Simulation summary

[HSE06 on r2SCAN geometries] amorphous InGaZnO4 of low density (4.75 g/cm³), Zn atom (neighbours O at 1.89, 1.96, 1.96 and 2.07 Å; nearest metal Ga at 2.99 Å; 5.54 Å from the defect) at an O vacancy holding one H (charge 0; as H on metal; the missing O was bonded to 2 In and 1 Zn; nearest metals Zn at 1.7 Å, In at 2.3 Å, In at 2.4 Å, Ga at 3.2 Å and Ga at 3.7 Å) (remark: not checked against measurements; a learned potential made the glass; the isotropic part lacks core polarization; this form is never the stable one in HSE06): isotropic ⁶⁷Zn hyperfine coupling = 9.9 MHz, principal ⁶⁷Zn hyperfine value (smallest in size) = 9.0 MHz, principal ⁶⁷Zn hyperfine value (middle in size) = 9.3 MHz, principal ⁶⁷Zn hyperfine value (largest in size) = 11.4 MHz